Simulation summary

With PBEsol, we obtain for ordered Sn$_{0.25}$Ge$_{0.5625}$Si$_{0.1875}$ [No. 156] a heat of formation of 0.08 eV/atom. Calculations on MgCdS2 [I-42d] with SevenNet-l3i5+D3(BJ) (machine-learned potential) yield a heat of formation of -1.09 eV/atom. Calculations on ordered SnS$_{0.5}$Se$_{0.5}$ [No. 166] with PET-MAD-S 1.6 (machine-learned potential) yield a heat of formation of -0.42 eV/atom. With WC, we obtain for Ba4PbO5 [I4/mmm] a heat of formation of -2.51 eV/atom. With MACE-MPA-0 (machine-learned potential), we obtain for ordered PtGe$_{0.125}$Si$_{0.875}$ [No. 8] a heat of formation of -0.66 eV/atom. With MACE-MPA-0 (machine-learned potential), we obtain for Mn2Rh3Au3 [P-4m2] a heat of formation of -0.07 eV/atom. Calculations on TiPtAl$_{2}$ [No. 225] with PET-OMat-S (machine-learned potential) yield a heat of formation of -0.62 eV/atom. With LDA, we obtain for TiTaAl$_{4}$ [No. 38] (remark: doubtful: it includes the strain energy of another functional's geometry) a heat of formation of -0.29 eV/atom.